Simulation summary

PBEsol run on Ti2PtPdGa2 (P-6m2), at 12 GPa (remark: without LO-TO splitting) finished: top zone-centre optical mode = 326 1/cm
MEAM (force field) run on hexagonal close-packed Ir, +3.6% biaxial strain in the (11-20) plane, other dimensions held (remark: without LO-TO splitting) finished: top zone-centre optical mode = 227 1/cm
r²SCAN+D3(BJ) run on In2GaTeSe2 (P3m1) (remark: without LO-TO splitting) finished: top zone-centre optical mode = 259 1/cm
PET-MAD-S 1.6 (machine-learned potential) run on NbRu2Zn (Fm-3m), at 10 GPa (remark: without LO-TO splitting) finished: top zone-centre optical mode = 221 1/cm
HSE06 run on CaPt3Cu2 (P6/mmm) (remark: without LO-TO splitting) finished: top zone-centre optical mode = 262 1/cm
PBEsol run on WTi4C5 (P-6m2) (remark: without LO-TO splitting) finished: top zone-centre optical mode = 712 1/cm
PBEsol run on In3GaP3Sb (Pmm2, #25) (remark: without LO-TO splitting) finished: top zone-centre optical mode = 331 1/cm
PET-OMat-S (machine-learned potential) run on TaWMo2As4 (Amm2) (remark: without LO-TO splitting) finished: top zone-centre optical mode = 271 1/cm
PBEsol run on WPd3 (I4/mmm, #139), +1% uniaxial strain along [110] (remark: without LO-TO splitting) finished: top zone-centre optical mode = 232 1/cm
r2SCAN run on HgZn3SeTe3 (Pmm2, #25), +1.12% shear strain between [100] and [010] (remark: without LO-TO splitting) finished: top zone-centre optical mode = 192 1/cm
PBEsol run on CrCoNi2 (P4/mmm, #123), on the lattice of CrCoPt2 (remark: doubtful; without LO-TO splitting) finished: top zone-centre optical mode = 171 1/cm
HSE06 run on ordered Ga0.2In0.8N (I-4m2, #119) (remark: without LO-TO splitting) finished: top zone-centre optical mode = 636 1/cm
MACE-MPA-0 (machine-learned potential) run on Co4Al3Ge (P4/mmm, #123) (remark: without LO-TO splitting) finished: top zone-centre optical mode = 375 1/cm
LDA run on LaAg2Al2 (I4/mmm, #139) (remark: without LO-TO splitting) finished: top zone-centre optical mode = 351 1/cm
PBEsol run on CsK2Cl3 (P-3m1, #164) (remark: without LO-TO splitting) finished: top zone-centre optical mode = 176 1/cm
PBEsol run on GaAl2As3 (P31m, #157) (remark: without LO-TO splitting) finished: top zone-centre optical mode = 354 1/cm
PBEsol run on Sb4AlNAs4 (I-4), -1% uniaxial strain along [110] (remark: without LO-TO splitting) finished: top zone-centre optical mode = 384 1/cm
MACE-MPA-0 (machine-learned potential) run on ZrTaHf2 (Fm-3m, #225) (remark: without LO-TO splitting) finished: top zone-centre optical mode = 104 1/cm
PBEsol run on SnGe2SiSe8 (P-4, #81) (remark: without LO-TO splitting) finished: top zone-centre optical mode = 429 1/cm
r2SCAN run on Cd4ZnSTe4 (R3m, #160) (remark: without LO-TO splitting) finished: top zone-centre optical mode = 270 1/cm
MACE-MPA-0 (machine-learned potential) run on Co2PdSn4 (R-3m, #166), +1.5% biaxial strain in the (0001) plane (remark: without LO-TO splitting) finished: top zone-centre optical mode = 190 1/cm
PBEsol run on SnGe3S2Se2 (R3m), at 6 GPa (remark: without LO-TO splitting) finished: top zone-centre optical mode = 267 1/cm
MACE-MPA-0 (machine-learned potential) run on Ti3Pd2Zn (P4mm) (remark: doubtful: it relaxed to a cell whose proportions differ from the given one's by over 8%; without LO-TO splitting) finished: top zone-centre optical mode = 294 1/cm
rev-vdW-DF2 run on Tl2SrSnTe4 (I-42m, #121) (remark: without LO-TO splitting) finished: top zone-centre optical mode = 157 1/cm
SevenNet-0+D3(BJ) (machine-learned potential) run on K2CdGeS4 (I-4, #82) (remark: without LO-TO splitting) finished: top zone-centre optical mode = 365 1/cm
PBEsol run on Ag2HgPbS2TeSe (P1, #1) (remark: without LO-TO splitting) finished: top zone-centre optical mode = 262 1/cm
r2SCAN run on Pb2Sn2SSe3 (Pmm2, #25), -0.75% uniaxial strain along [010] (remark: without LO-TO splitting) finished: top zone-centre optical mode = 192 1/cm
PBEsol run on CsNa2Au3Br6 (C2/m) (remark: without LO-TO splitting) finished: top zone-centre optical mode = 257 1/cm
PET-OMat-S (machine-learned potential) run on Ni3Rh (Pm-3m) (remark: without LO-TO splitting) finished: top zone-centre optical mode = 254 1/cm
rVV10 run on Hf2SnS6 (P-3m1, #164), at 1 GPa (remark: without LO-TO splitting) finished: top zone-centre optical mode = 344 1/cm
HSE06 run on Pd2CuIn (P4/mmm, #123) (remark: without LO-TO splitting) finished: top zone-centre optical mode = 199 1/cm
SevenNet-0 (machine-learned potential) run on Sr2Bi2Se7 (Imma, #74) (remark: without LO-TO splitting) finished: top zone-centre optical mode = 163 1/cm